DFT results

Q: What does DFT-LDA give for the (110) surface of PtSe (space group P42/m) (11.9 Å film)?
A: The work function φ is 5.08 eV.

Q: What does DFT-LDA give for Se incorporated on the Cl sublattice in tetragonal ZrRb2ClBr5 (space group I4mm, tetragonal) (1 out of 4) (remark: doubtful: it includes the strain energy of another functional's geometry)?
A: The substitutional energy is 3.29 eV.